alpha-aluminium trifluoride (R-3c), Se_F by HSE06 (remark: an unsure finite-size correction; the carriers may be the host's own; a charge may not be stable; the host's gap may be too narrow; not checked against measurements) -> transition level above valence band (+5/+4) 0.68 eV, transition level below conduction band (+5/+4) 9.87 eV
C2H5 on the (0001) surface of ruthenium precovered with 11.8 fluorine atoms per nm², 1.02 nm² of surface per periodic cell by optB88-vdW//rev-vdW-DF2 (remark: the same calculation in rev-vdW-DF2 missed its lab check on clean surfaces; the layer rearranges into a higher form than its reference, and a lower one may exist) -> formation energy (against CH4(g) and H2(g)) 1.59 eV, change in adsorption energy from the clean surface (positive if weaker) 0.76 eV